With optB88-vdW//rev-vdW-DF2, we obtain for the (201) surface of PdAl (space group P213) (outer planes as cut: Pd/Pd/Al/Al at depths of 0.0/0.2/0.4/0.7 Å) (remark: not checked against measurements) a surface energy per unit area of 1.85 J m-2.
With harmonic transition-state theory on RPBE//rev-vdW-DF2, we obtain for the reaction MoH2Cp2* → MoH2(Cp)* + (Cp)* on Mo(110) precovered with 1.7 (Cp) per nm² (1.75 nm² cell) (remark: the barrier may be far too high, as the path may not begin at the reactant's lowest pose; may be too fast, as any rise to the separated fragments isn't counted) a log10(k_f/s⁻¹) at 200 °C of 4.6, a log10(k_f/s⁻¹) at 300 °C of 6.1, a log10(k_f/s⁻¹) at 400 °C of 7.2 and a log10 of the unblocked reaction probability per gas-surface encounter at 300 °C (no blocking by the layer) of -0.1.
With ωB97X-D3(BJ), we obtain for the complex of SiH(CH3)3 with atomic oxygen that precedes the gas-phase abstraction yielding Si(CH3)3 and OH (triplet) a ΔS(298 K, 1 bar) relative to separated reactants of -88.5 J/(mol K), a Hirshfeld partial charge summed over the first reactant's atoms of 0.01 e and a net spin population on the first reactant fragment of 0.10.
Calculations on Se(N) in β-Si3N4 (on the N site with 3 Si neighbours at a mean 1.73 Å, net spin 1 μB at charge 0 and 0 μB at charge -1) with DD-r2SCAN (remark: one charge is never the lowest (negative U); such barriers missed their lab check, and real ones can be far lower) yield a classical thermal barrier for electron capture from the 1D configuration-coordinate model, starting charge state 0 of 0.27 eV, a Marcus electron-capture barrier, q = 0 of 0.29 eV and a Marcus activation energy for hole capture by the defect in charge state -1 of 1.58 eV.
Calculations on single Cs atom on freestanding pristine monolayer TiS2 in the 1T phase (where it lands, in a periodic sheet of 48 atoms) with r2SCAN+rVV10 yield a Φ (atom side) of 4.04 eV.
Calculations on an O atom (bonded to 1 In and 3 Zn at 1.89 to 2.21 Å) in indium zinc oxide (amorphous, 1 In per 3 Zn) (defect-free, quenched sample 2) with r2SCAN (remark: such values missed their lab check; a learned potential made the glass) yield a ¹⁷O quadrupolar coupling constant C_Q of 3.39 MHz and a η (EFG) of 0.75.
Calculations on N(O) in orthorhombic Si2N2O (space group Cmc2_1) (charge 0, spin 1/2, about Cs symmetry, nucleus: Si with 1 O at 1.62 Å and 3 N at 1.72 to 1.73 Å, 3.87 Å from the atom with the most spin, mean of 2 alike) with HSE06 (remark: the isotropic part lacks core polarization) yield a weakest principal silicon-29 hyperfine coupling of 0.68 MHz, a ²⁹Si principal hyperfine coupling constant (intermediate in magnitude) of 1.56 MHz and a ²⁹Si principal hyperfine coupling constant of largest magnitude of 1.59 MHz.
With ωB97M-V//ωB97X-D3(BJ), we obtain for SrCl2 → SrCl + Cl (gas phase) (remark: not checked against measurements) a D_0 of 4.96 eV.